the reaction CoCl* → Co* + Cl* on Si-terminated CoSi2(111) was studied in harmonic transition-state theory on r²SCAN+rVV10//rev-vdW-DF2 (remark: the same calculation in rev-vdW-DF2 missed its lab check on barriers), where its base-10 logarithm of the forward reaction rate constant in s⁻¹ at 200 °C equals 10.9, its base-10 logarithm of the forward reaction rate constant in s⁻¹ at 300 °C equals 11.2, its base-10 logarithm of the forward reaction rate constant in s⁻¹ at 400 °C equals 11.4 and its log10 of the backward rate constant in site⁻¹ s⁻¹ at 300 °C and unit coverages equals 8.5. The etch step (*NH)(*O)2SiF + HF(g) + H2O(g) → (*O)2SiF2···*NH2 + H2O(g) (HF adding across the Si-N back bond, with H2O as the proton's relay; NH in place of one of the site's O neighbours) on hydroxylated (101) surface of α-cristobalite SiO$_2$ with 4.9 single silanol groups nm⁻² (1.63 nm^2 surface supercell) was studied in ωB97M-V//r²SCAN+rVV10 with a CCSD(T) cluster correction (remark: not checked against measurements), where its total adsorption energy of both molecules before reaction, negative if bound equals -1.04 eV, its reaction energy ΔE = E(separated products) − E(separated reactants) equals -0.43 eV, its ΔE$_{rxn}$ (separated reactants → adsorbed products, before desorption) equals -0.88 eV and its energy of the desorbed gaseous product relative to its adsorbed state equals 0.46 eV. P in place of one Ni atom in the top plane of the ferromagnetic Ni(111) surface was studied in r²SCAN+rVV10 on rescaled rev-vdW-DF2 geometries (remark: the same calculation in rev-vdW-DF2 missed its lab check on pure metals), where its P-for-Ni substitutional energy with μ(P) = E(PH$_3$, gas) − (3/2)E(H$_2$, gas) and μ(Ni) = E(FM bulk Ni) per atom equals -1.96 eV and its energy change on moving the impurity to this site from an equivalent site 4.0 Å below the surface equals -0.83 eV. SiH$_3$SiHSiH$_3$ on CsCl-structured RuSi(110), mixed Ru/Si termination was studied in r²SCAN+rVV10//rev-vdW-DF2 (remark: the same calculation in rev-vdW-DF2 missed its lab check; a bond is so stretched that an adsorbate may be little more than its pieces; some starts fell apart, so it may be short-lived), where its reaction energy of formation from gaseous SiH$_4$ and gaseous H$_2$ equals -3.45 eV.